First-principles data

r²SCAN gives InGa₃As₂Sb₂(11-20) (space group No. 156) (film thickness 8.6 Å) an electron affinity of 3.81 eV.

PBE+D3(BJ) gives Sb substituting for Bi in Bi2Pd (space group I4/mmm) (under -1.2% of biaxial strain in the (001) plane, 1 in 18) a lattice constant a of 3.334 Å, a lattice constant c of 12.82 Å, a mean distance from the doped site to its 13 nearest neighbours of 3.326 Å and a change in volume per atom of -0.397 %.

PW91 gives the (11-20) surface of Mg3HgSTe3 (space group P3m1) (8.9 Å film) (remark: doubtful: it includes the strain energy of another functional's geometry) a surface energy of 0.25 J/m².

non-SCC DFTB+LJ (tight binding) gives an atomically thin sheet of rhombohedral MoS₂ (number of layers: 2) a hole mass (harmonic mean over directions) of 0.670 m_e.

WC predicts that Li₉BiSb₂ (space group No. 71) has a hole mass (harmonic mean over directions) of 0.257 m_e.

GGA-PBEsol gives thortveitite-type In₂Ge₂O₇(110) (space group No. 12) (film thickness 15.7 Å) an ionization energy of 7.41 eV.

GGA-PBE predicts that GeSi₂N₄(010) (space group No. 11) (film thickness 4.5 Å) has an electron affinity of 5.29 eV.

r²SCAN gives Ni₂BiAsP₂ (space group No. 4) a density of states within about 0.4 eV of the Fermi level of 0.311 states/eV per atom.

HSE06@PBE predicts that LiSi₂N₃(110) (space group No. 36) (film thickness 9.1 Å) has an electron affinity of 1.42 eV.

HSE gives InGaAlP₃ (space group No. 156) a calculated widest gap near the Fermi level of 1.876 eV and a calculated gap between filled and empty levels of 1.876 eV.

SevenNet-l3i5 (machine-learned potential) predicts that ThAsTe (space group No. 129) has a volume of 27.6 Å³ per atom.

GGA-PBEsol gives the (11-20) surface of CdInAlO4 (space group R3m) (5.0 Å film) an electron affinity of 4.67 eV.